First-principles data

Ba2 Cr2 Cu1 F14 [C2/c, no. 15] | r2SCAN+U (remark: the magnetic order is undecided) | magnetization M 0.16 μ_B/atom